DFT results

compound  theory  remark  energy of reaction with all species adsorbed separately [eV]
scission of surface-bound RuO(CH$_{2}$CHCH$_{2}$) into surface-bound RuO and CH$_{2}$CHCH$_{2}$ on Ru(0001)  RPBE//rev-vdW-DF2  this method puts whole depositions too far uphill  0.05